DFT results

Task: estimate the GLLB-SC result for trigonal ScCu2InO4 [No. 164] (uniaxial [1-100] strain of -2%) (remark: doubtful).
Answer: hole effective mass (harmonic mean over directions) 2.008 m0

Task: estimate the vdW-DF-C09 result for orthorhombic CrZrN2Cl [No. 22] (at the lattice parameters of VZrN2Cl).
Answer: calculated bandgap energy 0.0 eV

Task: estimate the PBEsol result for tetragonal La2NiSiO6 [No. 123] (remark: not the ground state).
Answer: lowest zone-center optical phonon frequency (negative if imaginary) 86.54 cm-1

Task: estimate the PBEsol result for a sheet of VHfS2Se2 (+1.5% biaxial strain in its plane).
Answer: DOS near EF (about ±0.2 eV) 0.561 states/eV per atom, spin polarisation of the electronic states near the Fermi level 88.20 % and largest local spin magnetic moment μ_spin 1.124 Bohr magnetons

Task: estimate the LDA result for orthorhombic Nb2CSi [No. 59] (under 12 GPa).
Answer: DOS near EF (about ±0.2 eV) 0.577 states/eV per atom

Q: What does PBE+rVV10L give for Ge9C [Imm2] (remark: doubtful)?
A: The DOS near EF (about ±0.2 eV) is 0.057 states/eV per atom.

Task: estimate the PBE0 result for trigonal Ba2ZrTiS6 [No. 164] (-2.4% isotropic strain within the (11-20) plane).
Answer: calculated bandgap energy 0.9 eV

Task: estimate the PET-OMat-S (machine-learned potential) result for GeBi2Sb2Te7 [P3m1] (remark: doubtful: it includes the strain energy of another functional's geometry).
Answer: formation energy -0.2 eV/atom

Task: estimate the PET-OMat-S (machine-learned potential) result for hexagonal ordered Sn0.5Ge0.5 [No. 194].
Answer: Debye temperature from elastic constants 153.3 K

Task: estimate the HSE06@PBE result for orthorhombic La2Se2HI [No. 25] (+2% isotropic strain within the (100) plane).
Answer: calculated bandgap energy 1.1 eV

Task: estimate the PBEsol+D3(BJ) result for tetragonal ordered Mg0.5Zn0.5Cu3 [No. 123] (-0.8% isotropic strain within the (110) plane).
Answer: DOS near EF (about ±0.2 eV) 0.287 states/eV per atom

Task: estimate the PBE result for trigonal Pb3Zn3S5Te [No. 156].
Answer: formation energy -0.5 eV/atom